1. YCu₂Zn₂ (I4/mmm): DFT (r2SCAN) calculated band gap 0.00 eV
2. C₁₅H₁₄N₃O₂Pd (P1̄): hybrid DFT (HSE06) calculated band gap 2.53 eV